Simulation summary

Task: estimate the HSE06 hybrid DFT result for Ca2BO3F (space group R-3c).
Answer: elastic constant C33 76.79 GPa, elastic constant C44 2.73 GPa and polycrystalline Poisson's ratio ν (Hill average) 0.422

Q: What does DFT (PBEsol) give for tetragonal ordered Mg0.5Cd0.5Te (space group #115)?
A: The volume is 33.6 Å^3/atom.

Q: What does HSE06 hybrid DFT give for SnCd3S4 (space group Pm)?
A: The E_f is -0.56 eV/atom.

Task: estimate the r2SCAN meta-GGA result for monoclinic Y4SnTe4 (space group #12) (-0.75% biaxial strain parallel to (100)).
Answer: DOS within ~0.2 eV of EF 0.073 states/eV per atom, elastic strain energy 0.937 meV per atom and average in-plane stress (tensile positive) -0.571 GPa